Computed values

[DFT-LDA] Al6P5As (space group #21): average electron effective mass = 0.31 m_e